Computed values

PBEsol gives Ca3MgF8 (space group Pm-3m) a calculated electronic band gap of 6.50 eV.
PBE+D3(BJ) gives CsO4Se (space group No. 141) a calculated electronic band gap of 0.00 eV.
HSE06@PBE gives a sheet of Bi2Sb2SeTe5 (space group No. 6) (2L) a calculated electronic band gap of 0.73 eV.
r2SCAN predicts that cubic cadmium sulfide(110) (space group No. 216) (12.4 Å slab) has a calculated electronic band gap of 1.91 eV. In the lab, bulk CdS (cubic, F-43m) shows a band gap of 2.41 eV.
HSE06 gives a (010) film of ruthenium ditelluride (RuTe2) (thickness ≈ 13 Å, S substituted for the outermost Te) a calculated electronic band gap of 0.66 eV.
PBEsol gives the (010) surface of RhIrO4 (space group Cmmm) (6.4 Å film) a calculated electronic band gap of 0.00 eV.
r2SCAN+rVV10 gives the (010) surface of ZnSnAsP (space group Cc) (4.1 Å film) a calculated electronic band gap of 1.18 eV.
PBE predicts that a (0001) film of tungsten disilicide (WSi2) (thickness ≈ 9 Å, As substituted for the outermost Si) has a calculated electronic band gap of 0.00 eV.